Computed values

formula  space group  case  experimental value  method  result
CrB-type zirconium monosilicide  -  Cd_{Zr} center, 12.5% Cd  -  r²SCAN  lattice constant a 3.818 Å; lattice constant b 9.968 Å; lattice constant c 3.744 Å; mean distance from the doped site to its 7 nearest neighbours 2.903 Å; change in volume per atom 1.075 %
CeNiB4 (cerium nickel boride)  No. 139  -  a = 7.626, c = 8.6 Å (298 K)  r²SCAN  lattice constant a 7.599 Å; lattice constant c 8.572 Å
chalcopyrite cadmium tin arsenide  -  Zr_{Sn} center, 25% Zr  -  r²SCAN  lattice constant a 6.138 Å; lattice constant c 12.06 Å; mean distance from the doped site to its 4 nearest neighbours 2.606 Å; change in volume per atom -0.027 %
InNiO3 (indium nickel oxide)  No. 161  -  -  r²SCAN  lattice constant a 5.200 Å; lattice constant c 13.43 Å; density 7.018 g/cm³; mean distance to the nearest neighbour 1.975 Å; shortest distance between two atoms 1.942 Å